Calculated properties

r²SCAN gives MnPt5Ga in P4/mmm a magnetic moment of 0.61 Bohr magnetons per atom.